* cubic Mo3PtCuN (P213): DFT (r2SCAN) electron occupation of the 2p subshell per nitrogen atom 4.0, DOS-weighted average of E − EF over occupied N 2p states -6.37 eV
* monoclinic Ba3Ge2Si2 (C2/m): DFT (r2SCAN) electron occupation of the 3p subshell per silicon atom 3.2, DOS-weighted average of E − EF over occupied Si 3p states -3.10 eV
* monoclinic IrV2Te6 (C2/m): DFT (r2SCAN) electron occupation of the 5d subshell per iridium atom 8.0, DOS-weighted average of E − EF over occupied Ir 5d states -3.36 eV, electron occupation of the 3d subshell per vanadium atom 3.9, DOS-weighted average of E − EF over occupied V 3d states -1.56 eV, electron occupation of the 5s subshell per tellurium atom 1.8, DOS-weighted average of E − EF over occupied Te 5s states -11.65 eV
* Co6Ni5Rh (Cmmm): DFT (r2SCAN) electron occupation of the 3d subshell per cobalt atom 7.7, DOS-weighted average of E − EF over occupied Co 3d states -2.99 eV, electron occupation of the 3d subshell per nickel atom 8.8, DOS-weighted average of E − EF over occupied Ni 3d states -2.35 eV, electron occupation of the 4d subshell per rhodium atom 8.4, DOS-weighted average of E − EF over occupied Rh 4d states -3.26 eV
* monoclinic Fe3Pt7 (C2/m): DFT (r2SCAN) electron occupation of the 3d subshell per iron atom 6.4, DOS-weighted average of E − EF over occupied Fe 3d states -3.78 eV, electron occupation of the 5d subshell per platinum atom 9.0, DOS-weighted average of E − EF over occupied Pt 5d states -3.55 eV
* monoclinic KGa(SeO4)2 (C2/m): DFT (r2SCAN) electron occupation of the 3p subshell per potassium atom 6.0, centre of gravity of the occupied K 3p states with respect to the top of the valence band -10.46 eV, electron occupation of the 4s subshell per gallium atom 0.5, centre of gravity of the occupied Ga 4s states with respect to the top of the valence band -7.24 eV, electron occupation of the 4p subshell per gallium atom 0.8, centre of gravity of the occupied Ga 4p states with respect to the top of the valence band -5.31 eV
* orthorhombic Sc3IrZn2 (Cmmm): DFT (r2SCAN) electron occupation of the 3d subshell per scandium atom 2.0, DOS-weighted average of E − EF over occupied Sc 3d states -2.08 eV, electron occupation of the 5d subshell per iridium atom 8.1, DOS-weighted average of E − EF over occupied Ir 5d states -3.04 eV, electron occupation of the 3d subshell per zinc atom 9.9, DOS-weighted average of E − EF over occupied Zn 3d states -7.35 eV
* tetragonal Ru2IrGa4 (I4/mmm): DFT (r2SCAN) electron occupation of the 4d subshell per ruthenium atom 7.6, DOS-weighted average of E − EF over occupied Ru 4d states -2.35 eV, electron occupation of the 5d subshell per iridium atom 8.1, DOS-weighted average of E − EF over occupied Ir 5d states -3.20 eV, electron occupation of the 4s subshell per gallium atom 1.0, DOS-weighted average of E − EF over occupied Ga 4s states -7.63 eV
* tetragonal MnNiRh4Ga2 (P4/mmm): DFT (r2SCAN) electron occupation of the 4s subshell per gallium atom 1.2, DOS-weighted average of E − EF over occupied Ga 4s states -7.38 eV, electron occupation of the 4p subshell per gallium atom 2.3, DOS-weighted average of E − EF over occupied Ga 4p states -3.99 eV
* monoclinic NaTl2YF6 (C2/m): DFT (r2SCAN) electron occupation of the 6s subshell per thallium atom 1.9, centre of gravity of the occupied Tl 6s states with respect to the top of the valence band -1.76 eV, electron occupation of the 6p subshell per thallium atom 0.4, centre of gravity of the occupied Tl 6p states with respect to the top of the valence band -2.40 eV, electron occupation of the 4d subshell per yttrium atom 1.0, centre of gravity of the occupied Y 4d states with respect to the top of the valence band -2.91 eV
* rhombohedral K3ReTeO8 (R3m): DFT (r2SCAN) electron occupation of the 3p subshell per potassium atom 6.0, centre of gravity of the occupied K 3p states with respect to the top of the valence band -11.04 eV, electron occupation of the 5d subshell per rhenium atom 3.9, centre of gravity of the occupied Re 5d states with respect to the top of the valence band -5.11 eV, electron occupation of the 5s subshell per tellurium atom 0.7, centre of gravity of the occupied Te 5s states with respect to the top of the valence band -7.47 eV
* monoclinic MgTiW(PO4)3 (Cc): r²SCAN+U electron occupation of the 3d subshell per titanium atom 2.1, centre of gravity of the occupied Ti 3d states with respect to the top of the valence band -3.50 eV, electron occupation of the 5d subshell per tungsten atom 3.5, centre of gravity of the occupied W 5d states with respect to the top of the valence band -5.09 eV, electron occupation of the 3p subshell per phosphorus atom 1.0, centre of gravity of the occupied P 3p states with respect to the top of the valence band -7.87 eV
* tetragonal Mo5P4 (I4/m): DFT (r2SCAN) electron occupation of the 4d subshell per molybdenum atom 5.4, DOS-weighted average of E − EF over occupied Mo 4d states -3.25 eV, electron occupation of the 3p subshell per phosphorus atom 3.4, DOS-weighted average of E − EF over occupied P 3p states -4.42 eV
* tetragonal LaNi2Sb2 (P4/nmm): DFT (r2SCAN) electron occupation of the 5d subshell per lanthanum atom 2.3, DOS-weighted average of E − EF over occupied La 5d states -2.75 eV, electron occupation of the 4f subshell per lanthanum atom 0.2, DOS-weighted average of E − EF over occupied La 4f states -1.72 eV, electron occupation of the 3d subshell per nickel atom 9.0, DOS-weighted average of E − EF over occupied Ni 3d states -1.89 eV
* monoclinic Cu(C4H4N2)(SCN) (P21): r²SCAN+rVV10 electron occupation of the 1s subshell per hydrogen atom 0.6, centre of gravity of the occupied H 1s states with respect to the top of the valence band -7.36 eV, electron occupation of the 3p subshell per sulfur atom 4.4, centre of gravity of the occupied S 3p states with respect to the top of the valence band -4.23 eV
* monoclinic Sc8Zr2In (C2/m): DFT (r2SCAN) electron occupation of the 3d subshell per scandium atom 1.8, DOS-weighted average of E − EF over occupied Sc 3d states -0.97 eV, electron occupation of the 4d subshell per zirconium atom 3.3, DOS-weighted average of E − EF over occupied Zr 4d states -1.05 eV, electron occupation of the 5s subshell per indium atom 1.3, DOS-weighted average of E − EF over occupied In 5s states -5.76 eV
* orthorhombic La3Pd4As4 (Immm): DFT (r2SCAN) electron occupation of the 5d subshell per lanthanum atom 2.0, DOS-weighted average of E − EF over occupied La 5d states -2.68 eV, electron occupation of the 4f subshell per lanthanum atom 0.2, DOS-weighted average of E − EF over occupied La 4f states -2.11 eV, electron occupation of the 4d subshell per palladium atom 9.2, DOS-weighted average of E − EF over occupied Pd 4d states -3.36 eV
* orthorhombic TiNiRuPt (Pmmm): DFT (r2SCAN) electron occupation of the 3d subshell per titanium atom 2.8, DOS-weighted average of E − EF over occupied Ti 3d states -2.57 eV, electron occupation of the 3d subshell per nickel atom 8.7, DOS-weighted average of E − EF over occupied Ni 3d states -1.98 eV, electron occupation of the 4d subshell per ruthenium atom 7.4, DOS-weighted average of E − EF over occupied Ru 4d states -2.48 eV
* tetragonal La2Rh4ZnGa3 (P-4m2): DFT (r2SCAN) electron occupation of the 3d subshell per zinc atom 9.9, DOS-weighted average of E − EF over occupied Zn 3d states -7.26 eV, electron occupation of the 4s subshell per gallium atom 1.2, DOS-weighted average of E − EF over occupied Ga 4s states -6.85 eV, electron occupation of the 4p subshell per gallium atom 2.1, DOS-weighted average of E − EF over occupied Ga 4p states -2.83 eV
* monoclinic KMoSbO5 (P21/c): DFT (r2SCAN) electron occupation of the 3p subshell per potassium atom 6.0, centre of gravity of the occupied K 3p states with respect to the top of the valence band -11.25 eV, electron occupation of the 4d subshell per molybdenum atom 3.4, centre of gravity of the occupied Mo 4d states with respect to the top of the valence band -4.04 eV, electron occupation of the 5s subshell per antimony atom 1.5, centre of gravity of the occupied Sb 5s states with respect to the top of the valence band -5.47 eV
* trigonal BaAsTeO6 (P312): DFT (r2SCAN) electron occupation of the 5p subshell per barium atom 5.9, DOS-weighted average of E − EF over occupied Ba 5p states -12.78 eV, electron occupation of the 4s subshell per arsenic atom 0.7, DOS-weighted average of E − EF over occupied As 4s states -11.74 eV, electron occupation of the 4p subshell per arsenic atom 1.1, DOS-weighted average of E − EF over occupied As 4p states -7.63 eV
* MnAlTe4 (P2/m): r²SCAN+rVV10 electron occupation of the 3d subshell per manganese atom 5.5, DOS-weighted average of E − EF over occupied Mn 3d states -3.24 eV, electron occupation of the 3p subshell per aluminum atom 2.0, electron occupation of the 5s subshell per tellurium atom 1.8, DOS-weighted average of E − EF over occupied Te 5s states -10.98 eV, electron occupation of the 5p subshell per tellurium atom 4.3
* triclinic Sr2MnMoO6 (P1): r²SCAN+U electron occupation of the 3d subshell per manganese atom 5.0, centre of gravity of the occupied Mn 3d states with respect to the top of the valence band -3.74 eV, electron occupation of the 4d subshell per molybdenum atom 3.4, centre of gravity of the occupied Mo 4d states with respect to the top of the valence band -5.76 eV, electron occupation of the 2p subshell per oxygen atom 5.1, centre of gravity of the occupied O 2p states with respect to the top of the valence band -4.06 eV
* triclinic AgPdTe3 (P-1): r²SCAN+rVV10 electron occupation of the 4d subshell per silver atom 9.8, DOS-weighted average of E − EF over occupied Ag 4d states -4.43 eV, electron occupation of the 4d subshell per palladium atom 9.1, DOS-weighted average of E − EF over occupied Pd 4d states -3.74 eV, electron occupation of the 5s subshell per tellurium atom 1.9, DOS-weighted average of E − EF over occupied Te 5s states -11.55 eV